r2SCAN on r2SCAN+rVV10 geometries run on HfO2(-111) (monoclinic, fluorinated, F coverage 18.3 nm⁻²), surface F atom (bonded to 2 Hf, and to Hf of the adsorbate; 0.7 Å below the adsorbate-free surface's top heavy atom) beside intact adsorbed HfCl4, coverage = 0.76/nm2 (remark: the surface is metastable, as it has a lower form; partly dissociated, with a bond stretched by over 18%; a bond of the surface opens) finished: net Bader charge of the fluorine atom in the ground state = -0.77 e, atoms-in-molecules (AIM) charge on F with the core vacancy present and its charge counted = -0.04 e